Simulation summary

K3SiTe3 (space group C2/m) | AMSET without the carriers' screening of phonons (r²SCAN's bands fitted to HSE06's, with spin-orbit coupling) | ratio of POP to total scattering rate for electrons in the pristine crystal at T = 300 K 100 % | AMSET n-type PF_best/PF_worst at 300 K and the optimal doping for the best axis 2.0 | n-type PF_max at 300 K (AMSET, best axis) 3.3 μW/(cm K²) | electrical conductivity at an electron concentration of 10¹⁹ cm⁻³ and 300 K (AMSET) 20 S/cm | AMSET-calculated mobility at 300 K for an electron concentration of 10¹⁹ cm⁻³ 13 cm²/(V s)
ordered CdSe0.5S0.5 (space group P3m1) | AMSET without the carriers' screening of phonons (r²SCAN's bands fitted to HSE06's, with spin-orbit coupling) | ratio of POP to total scattering rate for electrons in the pristine crystal at T = 300 K 93 % | AMSET n-type PF_best/PF_worst at 300 K and the optimal doping for the best axis 1.1 | n-type PF_max at 300 K (AMSET, best axis) 2.5 μW/(cm K²) | electrical conductivity at an electron concentration of 10¹⁹ cm⁻³ and 300 K (AMSET) 256 S/cm | AMSET-calculated mobility at 300 K for an electron concentration of 10¹⁹ cm⁻³ 160 cm²/(V s)
orthorhombic MgGeN2 (space group Pna21) | AMSET without the carriers' screening of phonons (r²SCAN's bands fitted to HSE06's, with spin-orbit coupling) | ratio of POP to total scattering rate for electrons in the pristine crystal at T = 300 K 62 % | AMSET n-type PF_best/PF_worst at 300 K and the optimal doping for the best axis 1.1 | n-type PF_max at 300 K (AMSET, best axis) 4.6 μW/(cm K²) | electrical conductivity at an electron concentration of 10¹⁹ cm⁻³ and 300 K (AMSET) 240 S/cm | AMSET-calculated mobility at 300 K for an electron concentration of 10¹⁹ cm⁻³ 150 cm²/(V s)
HgTeSe2 (space group C2/m) | AMSET without the carriers' screening of phonons (r²SCAN's bands fitted to HSE06's, with spin-orbit coupling) | ratio of POP to total scattering rate for electrons in the pristine crystal at T = 300 K 94 % | AMSET n-type PF_best/PF_worst at 300 K and the optimal doping for the best axis 3.2 | n-type PF_max at 300 K (AMSET, best axis) 23.2 μW/(cm K²) | electrical conductivity at an electron concentration of 10¹⁹ cm⁻³ and 300 K (AMSET) 144 S/cm | AMSET-calculated mobility at 300 K for an electron concentration of 10¹⁹ cm⁻³ 90 cm²/(V s)
Bi2TeS2 (space group R-3m) | AMSET without the carriers' screening of phonons (r²SCAN's bands fitted to HSE06's, with spin-orbit coupling) | ratio of POP to total scattering rate for electrons in the pristine crystal at T = 300 K 98 % | AMSET n-type PF_best/PF_worst at 300 K and the optimal doping for the best axis 9.4 | n-type PF_max at 300 K (AMSET, best axis) 5.3 μW/(cm K²) | electrical conductivity at an electron concentration of 10¹⁹ cm⁻³ and 300 K (AMSET) 340 S/cm | AMSET-calculated mobility at 300 K for an electron concentration of 10¹⁹ cm⁻³ 212 cm²/(V s)
arsenopyrite-type FeAsTe | AMSET without the carriers' screening of phonons (r²SCAN's bands fitted to HSE06's, with spin-orbit coupling) | ratio of POP to total scattering rate for electrons in the pristine crystal at T = 300 K 81 % | AMSET n-type PF_best/PF_worst at 300 K and the optimal doping for the best axis 4.9 | n-type PF_max at 300 K (AMSET, best axis) 101.4 μW/(cm K²) | electrical conductivity at an electron concentration of 10¹⁹ cm⁻³ and 300 K (AMSET) 51 S/cm | AMSET-calculated mobility at 300 K for an electron concentration of 10¹⁹ cm⁻³ 32 cm²/(V s)
Ta2S9 (space group P-1) | AMSET without the carriers' screening of phonons (r²SCAN's bands fitted to HSE06's, with spin-orbit coupling) | ratio of POP to total scattering rate for electrons in the pristine crystal at T = 300 K 80 % | AMSET n-type PF_best/PF_worst at 300 K and the optimal doping for the best axis 2.5 | n-type PF_max at 300 K (AMSET, best axis) 9.3 μW/(cm K²) | electrical conductivity at an electron concentration of 10¹⁹ cm⁻³ and 300 K (AMSET) 11 S/cm | AMSET-calculated mobility at 300 K for an electron concentration of 10¹⁹ cm⁻³ 7 cm²/(V s)
ordered Hg0.2Cd0.8Te (space group R3m) | AMSET without the carriers' screening of phonons (r²SCAN's bands fitted to HSE06's, with spin-orbit coupling) | ratio of POP to total scattering rate for electrons in the pristine crystal at T = 300 K 97 % | AMSET n-type PF_best/PF_worst at 300 K and the optimal doping for the best axis 1.4 | n-type PF_max at 300 K (AMSET, best axis) 3.5 μW/(cm K²) | electrical conductivity at an electron concentration of 10¹⁹ cm⁻³ and 300 K (AMSET) 614 S/cm | AMSET-calculated mobility at 300 K for an electron concentration of 10¹⁹ cm⁻³ 383 cm²/(V s)
LaSb3S6 (space group P21/m) | AMSET without the carriers' screening of phonons (r²SCAN's bands fitted to HSE06's, with spin-orbit coupling) | ratio of POP to total scattering rate for electrons in the pristine crystal at T = 300 K 97 % | AMSET n-type PF_best/PF_worst at 300 K and the optimal doping for the best axis 11.8 | n-type PF_max at 300 K (AMSET, best axis) 5.4 μW/(cm K²) | electrical conductivity at an electron concentration of 10¹⁹ cm⁻³ and 300 K (AMSET) 32 S/cm | AMSET-calculated mobility at 300 K for an electron concentration of 10¹⁹ cm⁻³ 20 cm²/(V s)
CeSr3S7 (space group Imm2) | AMSET without the carriers' screening of phonons (r²SCAN's bands fitted to HSE06's, with spin-orbit coupling) | ratio of POP to total scattering rate for electrons in the pristine crystal at T = 300 K 88 % | AMSET n-type PF_best/PF_worst at 300 K and the optimal doping for the best axis 21.7 | n-type PF_max at 300 K (AMSET, best axis) 3.5 μW/(cm K²) | electrical conductivity at an electron concentration of 10¹⁹ cm⁻³ and 300 K (AMSET) 1 S/cm | AMSET-calculated mobility at 300 K for an electron concentration of 10¹⁹ cm⁻³ 1 cm²/(V s)
Cd2OS (space group I-42d) | AMSET without the carriers' screening of phonons (r²SCAN's bands fitted to HSE06's, with spin-orbit coupling) | ratio of POP to total scattering rate for electrons in the pristine crystal at T = 300 K 81 % | AMSET n-type PF_best/PF_worst at 300 K and the optimal doping for the best axis 1.0 | n-type PF_max at 300 K (AMSET, best axis) 2.3 μW/(cm K²) | electrical conductivity at an electron concentration of 10¹⁹ cm⁻³ and 300 K (AMSET) 260 S/cm | AMSET-calculated mobility at 300 K for an electron concentration of 10¹⁹ cm⁻³ 163 cm²/(V s)
monoclinic ScBiO3 | AMSET without the carriers' screening of phonons (r²SCAN's bands fitted to HSE06's, with spin-orbit coupling) | ratio of POP to total scattering rate for electrons in the pristine crystal at T = 300 K 99 % | AMSET n-type PF_best/PF_worst at 300 K and the optimal doping for the best axis 1.9 | n-type PF_max at 300 K (AMSET, best axis) 1.7 μW/(cm K²) | electrical conductivity at an electron concentration of 10¹⁹ cm⁻³ and 300 K (AMSET) 36 S/cm | AMSET-calculated mobility at 300 K for an electron concentration of 10¹⁹ cm⁻³ 23 cm²/(V s)
ordered Cd0.8Zn0.2Te (space group R3m) | AMSET without the carriers' screening of phonons (r²SCAN's bands fitted to HSE06's, with spin-orbit coupling) | ratio of POP to total scattering rate for electrons in the pristine crystal at T = 300 K 97 % | AMSET n-type PF_best/PF_worst at 300 K and the optimal doping for the best axis 1.2 | n-type PF_max at 300 K (AMSET, best axis) 3.5 μW/(cm K²) | electrical conductivity at an electron concentration of 10¹⁹ cm⁻³ and 300 K (AMSET) 435 S/cm | AMSET-calculated mobility at 300 K for an electron concentration of 10¹⁹ cm⁻³ 272 cm²/(V s)
BeZnTe2 (space group P-4m2) | AMSET without the carriers' screening of phonons (r²SCAN's bands fitted to HSE06's, with spin-orbit coupling) | ratio of POP to total scattering rate for electrons in the pristine crystal at T = 300 K 96 % | AMSET n-type PF_best/PF_worst at 300 K and the optimal doping for the best axis 1.4 | n-type PF_max at 300 K (AMSET, best axis) 4.7 μW/(cm K²) | electrical conductivity at an electron concentration of 10¹⁹ cm⁻³ and 300 K (AMSET) 142 S/cm | AMSET-calculated mobility at 300 K for an electron concentration of 10¹⁹ cm⁻³ 89 cm²/(V s)
Cd3Se2S (space group Cc) | AMSET without the carriers' screening of phonons (r²SCAN's bands fitted to HSE06's, with spin-orbit coupling) | ratio of POP to total scattering rate for electrons in the pristine crystal at T = 300 K 94 % | AMSET n-type PF_best/PF_worst at 300 K and the optimal doping for the best axis 1.0 | n-type PF_max at 300 K (AMSET, best axis) 2.5 μW/(cm K²) | electrical conductivity at an electron concentration of 10¹⁹ cm⁻³ and 300 K (AMSET) 299 S/cm | AMSET-calculated mobility at 300 K for an electron concentration of 10¹⁹ cm⁻³ 187 cm²/(V s)
Cd2Si2SbAs3 (space group C2) | AMSET without the carriers' screening of phonons (r²SCAN's bands fitted to HSE06's, with spin-orbit coupling) | ratio of POP to total scattering rate for electrons in the pristine crystal at T = 300 K 96 % | AMSET n-type PF_best/PF_worst at 300 K and the optimal doping for the best axis 1.1 | n-type PF_max at 300 K (AMSET, best axis) 8.6 μW/(cm K²) | electrical conductivity at an electron concentration of 10¹⁹ cm⁻³ and 300 K (AMSET) 1056 S/cm | AMSET-calculated mobility at 300 K for an electron concentration of 10¹⁹ cm⁻³ 659 cm²/(V s)
Rb2Te2 (space group P-62m) | AMSET without the carriers' screening of phonons (r²SCAN's bands fitted to HSE06's, with spin-orbit coupling) | ratio of POP to total scattering rate for electrons in the pristine crystal at T = 300 K 93 % | AMSET n-type PF_best/PF_worst at 300 K and the optimal doping for the best axis 1000 | n-type PF_max at 300 K (AMSET, best axis) 33.0 μW/(cm K²) | electrical conductivity at an electron concentration of 10¹⁹ cm⁻³ and 300 K (AMSET) 42 S/cm | AMSET-calculated mobility at 300 K for an electron concentration of 10¹⁹ cm⁻³ 26 cm²/(V s)
Cu2Sr4O7 (space group P21/c) | AMSET without the carriers' screening of phonons (r²SCAN's bands fitted to HSE06's, with spin-orbit coupling) | ratio of POP to total scattering rate for electrons in the pristine crystal at T = 300 K 97 % | AMSET n-type PF_best/PF_worst at 300 K and the optimal doping for the best axis 2.3 | n-type PF_max at 300 K (AMSET, best axis) 3.1 μW/(cm K²) | electrical conductivity at an electron concentration of 10¹⁹ cm⁻³ and 300 K (AMSET) 5 S/cm | AMSET-calculated mobility at 300 K for an electron concentration of 10¹⁹ cm⁻³ 3 cm²/(V s)
SnZnAg2S4 (space group I-42m) | AMSET without the carriers' screening of phonons (r²SCAN's bands fitted to HSE06's, with spin-orbit coupling) | ratio of POP to total scattering rate for electrons in the pristine crystal at T = 300 K 89 % | AMSET n-type PF_best/PF_worst at 300 K and the optimal doping for the best axis 1.2 | n-type PF_max at 300 K (AMSET, best axis) 3.6 μW/(cm K²) | electrical conductivity at an electron concentration of 10¹⁹ cm⁻³ and 300 K (AMSET) 251 S/cm | AMSET-calculated mobility at 300 K for an electron concentration of 10¹⁹ cm⁻³ 157 cm²/(V s)
chalcopyrite SnMgAs2 | AMSET without the carriers' screening of phonons (r²SCAN's bands fitted to HSE06's, with spin-orbit coupling) | ratio of POP to total scattering rate for electrons in the pristine crystal at T = 300 K 96 % | AMSET n-type PF_best/PF_worst at 300 K and the optimal doping for the best axis 1.0 | n-type PF_max at 300 K (AMSET, best axis) 6.1 μW/(cm K²) | electrical conductivity at an electron concentration of 10¹⁹ cm⁻³ and 300 K (AMSET) 859 S/cm | AMSET-calculated mobility at 300 K for an electron concentration of 10¹⁹ cm⁻³ 536 cm²/(V s)
Sn2Cd2AsP3 (space group C2) | AMSET without the carriers' screening of phonons (r²SCAN's bands fitted to HSE06's, with spin-orbit coupling) | ratio of POP to total scattering rate for electrons in the pristine crystal at T = 300 K 96 % | AMSET n-type PF_best/PF_worst at 300 K and the optimal doping for the best axis 1.1 | n-type PF_max at 300 K (AMSET, best axis) 7.7 μW/(cm K²) | electrical conductivity at an electron concentration of 10¹⁹ cm⁻³ and 300 K (AMSET) 1452 S/cm | AMSET-calculated mobility at 300 K for an electron concentration of 10¹⁹ cm⁻³ 906 cm²/(V s)